r²SCAN+D4 run on Si4ONH13 (#1) finished: volume = 12 Å^3/atom
r²SCAN run on Co3OF5 (P21/m) finished: volume = 11 Å^3/atom